DFT results

| compound | system | theory | remark | thermodynamic energy threshold E_thr at 0 K [eV] |
|---|---|---|---|---|
| the gas-phase dissociative electron attachment e⁻ + MoCpCl(CO)3 → MoCl(CO)3⁻ + Cp | - | ωB97M-V//ωB97X-D3(BJ) | not checked against measurements | 0.23 |
| the gas-phase dissociative ionization e⁻ + dmamp → CH2NMe2 + Me2CO⁺ + 2 e⁻ | parent molecule: 1-dimethylamino-2-methyl-2-propoxyl radical | CCSD(T)//ωB97X-D3(BJ) | not checked against measurements | 9.40 |
| gas-phase ion-pair formation e⁻ + TeMe(SH) → TeMe⁺ + SH⁻ + e⁻ | - | PBE0-D3(BJ)//ωB97X-D3(BJ) | not checked against measurements | 8.38 |
| the gas-phase dissociative electron attachment e⁻ + MoI5 → MoI4⁻ + I | - | r2SCAN-D4//ωB97X-D3(BJ) | not checked against measurements | -2.09 |
| gas-phase dissociative ionization e⁻ + SbH2(OEt) → SbH(OEt) + H⁺ + 2 e⁻ | - | CCSD(T)//ωB97X-D3(BJ) | not checked against measurements | 16.36 |
| gas-phase dissociative ionization e⁻ + In(NMe2)3 → In(NMe2)2 + NMe2⁺ + 2 e⁻ | - | r2SCAN-D4//ωB97X-D3(BJ) | not checked against measurements; a ground state's spin is unsure; the ion is taken intact, though it has a lower isomer | 10.50 |
| gas-phase dissociative ionization e⁻ + GaH2Me → GaH2⁺ + CH3 + 2 e⁻ | - | PBE0-D3(BJ)//ωB97X-D3(BJ) | not checked against measurements | 10.17 |
| gas-phase dissociative ionization e⁻ + IrCp(CO)(NCMe) → IrCp(CO)⁺ + MeCN + 2 e⁻ | NCMe: acetonitrile | ωB97M-V//ωB97X-D3(BJ) | not checked against measurements | 8.45 |
| the gas-phase dissociative ionization e⁻ + InCl2(dmae) → InCl(dmae)⁺ + Cl + 2 e⁻ | dmae: 2-dimethylaminoethoxo | B2GP-PLYP-D3(BJ)//ωB97X-D3(BJ) | not checked against measurements | 10.50 |
| dissociative ionization of gaseous BH(OH) by electron impact to give BH + OH⁺ + 2 e⁻ | - | CCSD(T)//ωB97X-D3(BJ) | not checked against measurements | 18.37 |
| the gas-phase dissociative electron attachment e⁻ + TiCl2Br → TiClBr + Cl⁻ | - | B2GP-PLYP-D3(BJ)//ωB97X-D3(BJ) | not checked against measurements | 0.94 |
| NbF3(NCO)⁺ formation from gas-phase NbF4(NCO) (e⁻ + NbF4(NCO) → NbF3(NCO)⁺ + F + 2e⁻) | - | PBE0-D3(BJ)//ωB97X-D3(BJ) | not checked against measurements | 12.77 |
| the gas-phase ion-pair formation e⁻ + Hdmamp → CH2NMe2⁺ + (CH3)2COH⁻ + e⁻ | parent molecule: 1-dimethylamino-2-methyl-2-propanol | r2SCAN-D4//ωB97X-D3(BJ) | not checked against measurements | 8.68 |
| gas-phase dissociative ionization e⁻ + InEt3 → InEt2 + C2H5⁺ + 2 e⁻ | - | B2GP-PLYP-D3(BJ)//ωB97X-D3(BJ) | not checked against measurements | 10.48 |
| gas-phase dissociative ionization e⁻ + IrCp(CO)(NMe3) → IrCp(CO) + NMe3⁺ + 2 e⁻ | - | PBE0-D3(BJ)//ωB97X-D3(BJ) | not checked against measurements; a ground state's spin is unsure | 9.23 |
| the gas-phase dissociative electron attachment e⁻ + Si(NH2)(NMe2)3 → Si(NMe2)3 + NH2⁻ | - | r2SCAN-D4//ωB97X-D3(BJ) | not checked against measurements | 3.86 |
| electron-impact dissociative attachment of CF3CH=CHF gas producing CF3CHCH + F⁻ | parent molecule: (E)-1,3,3,3-tetrafluoropropene | CCSD(T)//ωB97X-D3(BJ) | not checked against measurements | 1.95 |
| gas-phase dissociative electron attachment e⁻ + MoCl3(NEt2) → MoCl2(NEt2) + Cl⁻ | - | PBE0-D3(BJ)//ωB97X-D3(BJ) | not checked against measurements | -0.10 |
| the gas-phase dissociative ionization e⁻ + MnMe(CO) → MnMe⁺ + CO + 2 e⁻ | - | ωB97M-V//ωB97X-D3(BJ) | not checked against measurements; a structure keeps a stray imaginary mode | 7.33 |
| gas-phase dissociative electron attachment e⁻ + Ni(allyl) → Ni⁻ + allyl | - | r2SCAN-D4//ωB97X-D3(BJ) | not checked against measurements | 1.08 |
| gas-phase ion-pair formation e⁻ + GaCl2(SMe) → GaCl(SMe)⁺ + Cl⁻ + e⁻ | - | r2SCAN-D4//ωB97X-D3(BJ) | not checked against measurements | 8.09 |
| the gas-phase dissociative electron attachment e⁻ + TiOBr → TiO⁻ + Br | - | ωB97M-V//ωB97X-D3(BJ) | not checked against measurements | 2.79 |
| the gas-phase dissociative ionization e⁻ + Zr(NH2)3(NMe2) → Zr(NH2)3⁺ + NMe2 + 2 e⁻ | - | PBE0-D3(BJ)//ωB97X-D3(BJ) | not checked against measurements | 9.30 |
| the gas-phase dissociative ionization e⁻ + RhCp(PH3) → RhCp + PH3⁺ + 2 e⁻ | - | r2SCAN-D4//ωB97X-D3(BJ) | not checked against measurements; a ground state's spin is unsure | 11.49 |